First-principles data

Task: estimate the r2SCAN result for LaPt2In2 (space group I4/mmm).
Answer: principal EFG component Vzz at the Pt site -16.0 ×10²¹ V/m² and Pt quadrupolar asymmetry parameter ηQ 0.00

Task: estimate the r2SCAN result for LaIr6Ge3Si (space group No. 187).
Answer: principal EFG component Vzz at the Si site 0.97 ×10²¹ V/m²

Task: estimate the r2SCAN result for LaPdPtZn (space group No. 160).
Answer: principal EFG component Vzz at the Pt site 19.3 ×10²¹ V/m² and Pt quadrupolar asymmetry parameter ηQ 0.00

Q: What does r2SCAN give for AuTc(PO4)2 (space group No. 2)?
A: The principal EFG component Vzz at the Au site is -22.7 ×10²¹ V/m², the Au quadrupolar asymmetry parameter ηQ is 0.60, the magnitude of CQ(Au) is 300 MHz and the highest-frequency Au NQR line is 159 MHz.

Q: What does r2SCAN give for Zr6Rh5Ir (space group No. 71)?
A: The principal EFG component Vzz at the Ir site is 2.03 ×10²¹ V/m², the Ir quadrupolar asymmetry parameter ηQ is 0.32, the magnitude of CQ(Ir) is 40.0 MHz and the highest-frequency Ir NQR line is 20.4 MHz.

Q: What does r2SCAN+rVV10 give for Na2AgOsCl8 (space group P2/m)?
A: The principal EFG component Vzz at the Ag site is -7.29 ×10²¹ V/m² and the Ag quadrupolar asymmetry parameter ηQ is 0.18.

Task: estimate the r2SCAN result for Ir2CuGa2 (space group No. 127).
Answer: principal EFG component Vzz at the Ir site -13.7 ×10²¹ V/m², Ir quadrupolar asymmetry parameter ηQ 0.84, magnitude of CQ(Ir) 271 MHz and highest-frequency Ir NQR line 150 MHz

Q: What does r2SCAN+rVV10 give for K2BaHgAs2 (space group No. 26)?
A: The principal EFG component Vzz at the Hg site is 46.5 ×10²¹ V/m² and the Hg quadrupolar asymmetry parameter ηQ is 0.01.

Task: estimate the r2SCAN result for Sr2IrGa7 (space group No. 115).
Answer: principal EFG component Vzz at the Ir site -15.8 ×10²¹ V/m² and Ir quadrupolar asymmetry parameter ηQ 0.00

Q: What does r2SCAN give for ScZrAuIn (space group No. 99)?
A: The principal EFG component Vzz at the Au site is -17.9 ×10²¹ V/m², the Au quadrupolar asymmetry parameter ηQ is 0.00, the magnitude of CQ(Au) is 237 MHz and the highest-frequency Au NQR line is 118 MHz.

Task: estimate the r2SCAN+rVV10 result for Fr2HgTe2 (space group No. 12).
Answer: principal EFG component Vzz at the Hg site -67.0 ×10²¹ V/m², Hg quadrupolar asymmetry parameter ηQ 0.07, magnitude of CQ(Hg) 627 MHz and highest-frequency Hg NQR line 314 MHz

Q: What does r2SCAN give for K2AgAuO4 (space group No. 38)?
A: The principal EFG component Vzz at the Ag site is 3.94 ×10²¹ V/m², the Ag quadrupolar asymmetry parameter ηQ is 0.01, the principal EFG component Vzz at the Au site is -11.9 ×10²¹ V/m², the Au quadrupolar asymmetry parameter ηQ is 0.79, the magnitude of CQ(Au) is 157 MHz and the highest-frequency Au NQR line is 86.4 MHz.

Q: What does r2SCAN give for W5RhIr6 (space group No. 71)?
A: The principal EFG component Vzz at the Rh site is -1.13 ×10²¹ V/m².

Q: What does r2SCAN give for Ni2Pt (space group No. 62)?
A: The principal EFG component Vzz at the Pt site is 3.83 ×10²¹ V/m² and the Pt quadrupolar asymmetry parameter ηQ is 0.06.

Task: estimate the r2SCAN result for Mg2Pd3Pt (space group No. 65).
Answer: principal EFG component Vzz at the Pt site -4.16 ×10²¹ V/m² and Pt quadrupolar asymmetry parameter ηQ 0.13

Task: estimate the r2SCAN result for BiIrS (space group No. 29).
Answer: principal EFG component Vzz at the Ir site -7.20 ×10²¹ V/m² and Ir quadrupolar asymmetry parameter ηQ 0.61

Q: What does r2SCAN give for Ti6IrSn2 (space group No. 189)?
A: The principal EFG component Vzz at the Ir site is 46.7 ×10²¹ V/m², the Ir quadrupolar asymmetry parameter ηQ is 0.04, the magnitude of CQ(Ir) is 922 MHz and the highest-frequency Ir NQR line is 461 MHz.

Q: What does r2SCAN give for AuZn2 (space group No. 62)?
A: The principal EFG component Vzz at the Au site is 8.24 ×10²¹ V/m², the Au quadrupolar asymmetry parameter ηQ is 0.16, the magnitude of CQ(Au) is 109 MHz and the highest-frequency Au NQR line is 54.7 MHz.

Q: What does r2SCAN give for double perovskite LiLa2IrO6?
A: The principal EFG component Vzz at the Ir site is 23.1 ×10²¹ V/m², the Ir quadrupolar asymmetry parameter ηQ is 0.22, the magnitude of CQ(Ir) is 455 MHz and the highest-frequency Ir NQR line is 229 MHz.

Task: estimate the r2SCAN+rVV10 result for FrAuS2 (space group No. 63).
Answer: principal EFG component Vzz at the Au site 23.0 ×10²¹ V/m², Au quadrupolar asymmetry parameter ηQ 0.51, magnitude of CQ(Au) 304 MHz and highest-frequency Au NQR line 158 MHz

Task: estimate the r2SCAN result for Ti3Ni3Pt2 (space group Pmmm).
Answer: principal EFG component Vzz at the Pt site -7.68 ×10²¹ V/m² and Pt quadrupolar asymmetry parameter ηQ 0.27

Q: What does r2SCAN give for La2AuZn (space group No. 51)?
A: The principal EFG component Vzz at the Au site is -4.60 ×10²¹ V/m², the Au quadrupolar asymmetry parameter ηQ is 0.33, the magnitude of CQ(Au) is 60.9 MHz and the highest-frequency Au NQR line is 31.0 MHz.

Task: estimate the r2SCAN result for Ni7Au2 (space group No. 162).
Answer: principal EFG component Vzz at the Au site 8.12 ×10²¹ V/m², Au quadrupolar asymmetry parameter ηQ 0.00, magnitude of CQ(Au) 107 MHz and highest-frequency Au NQR line 53.7 MHz

Task: estimate the r2SCAN result for Nb2Au2Al (space group No. 65).
Answer: principal EFG component Vzz at the Au site 22.6 ×10²¹ V/m² and Au quadrupolar asymmetry parameter ηQ 0.55

Q: What does r2SCAN give for Ni4PdPt4 (space group No. 139)?
A: The principal EFG component Vzz at the Pt site is 1.32 ×10²¹ V/m² and the Pt quadrupolar asymmetry parameter ηQ is 0.10.

Q: What does r2SCAN give for Pd5Pt2Zn (space group No. 55)?
A: The principal EFG component Vzz at the Pt site is 1.26 ×10²¹ V/m² and the Pt quadrupolar asymmetry parameter ηQ is 0.47.

Task: estimate the r2SCAN result for Ba6Ag3Au (space group No. 11).
Answer: principal EFG component Vzz at the Au site -13.2 ×10²¹ V/m², Au quadrupolar asymmetry parameter ηQ 0.16, magnitude of CQ(Au) 174 MHz and highest-frequency Au NQR line 87.6 MHz

Q: What does r2SCAN+rVV10 give for PtTe2 (space group No. 63)?
A: The principal EFG component Vzz at the Pt site is 9.16 ×10²¹ V/m² and the Pt quadrupolar asymmetry parameter ηQ is 0.91.

Task: estimate the r2SCAN result for PtAuAl4 (space group No. 123).
Answer: principal EFG component Vzz at the Au site -4.38 ×10²¹ V/m², Au quadrupolar asymmetry parameter ηQ 0.00, magnitude of CQ(Au) 57.9 MHz and highest-frequency Au NQR line 28.9 MHz

Q: What does r2SCAN give for Zr2AuZn6 (space group P-3m1)?
A: The principal EFG component Vzz at the Au site is 7.90 ×10²¹ V/m² and the Au quadrupolar asymmetry parameter ηQ is 0.00.

Task: estimate the r2SCAN result for Hg2ZnO3 (space group Cmc21).
Answer: principal EFG component Vzz at the Hg site 13.2 ×10²¹ V/m², Hg quadrupolar asymmetry parameter ηQ 0.41, magnitude of CQ(Hg) 123 MHz and highest-frequency Hg NQR line 63.3 MHz

Task: estimate the r2SCAN result for Cs3HgCd2F9 (space group P-3m1).
Answer: principal EFG component Vzz at the Hg site -0.74 ×10²¹ V/m², Hg quadrupolar asymmetry parameter ηQ 0.00, magnitude of CQ(Hg) 6.89 MHz and highest-frequency Hg NQR line 3.44 MHz